Simulation summary

| formula | system | theory | remark | result |
|---|---|---|---|---|
| Al(iPr-amd)(C2H5) on the Al/Co-terminated CoAl(110) surface | iPr-amd: N,N'-diisopropylacetamidinate | rev-vdW-DF2 | - | shortest Al-Co distance (adsorbate Al, surface Co) 2.37 Å; d_min(Al_ads-Al_surf) 2.90 Å; shortest N-Al distance (adsorbate N, surface Al) 2.23 Å; longest Al–C bond in the adsorbed species 2.46 Å; d_max(C-C) within the adsorbate 1.53 Å; longest Al–N bond in the adsorbed species 2.04 Å |
| Al(iPr-amd)(CH3) adsorbed on Co(0001) | iPr-amd: N,N'-diisopropylacetamidinate | rev-vdW-DF2 | - | shortest Al-Co distance (adsorbate Al, surface Co) 2.42 Å; shortest N-Co distance (adsorbate N, surface Co) 2.23 Å; longest Al–C bond in the adsorbed species 2.43 Å; d_max(C-C) within the adsorbate 1.53 Å; longest Al–N bond in the adsorbed species 2.00 Å; longest C–N bond in the adsorbed species 1.49 Å |
| AlMeCl2 adsorbed on bare CoSi2(111), ending in a Si-Co-Si trilayer | coverage 0.91 per nm², intact | vdW-DF2 | at best metastable, as a reacted form is lower in r2SCAN+rVV10 | shortest adsorbate–surface Al–Co distance 2.58 Å |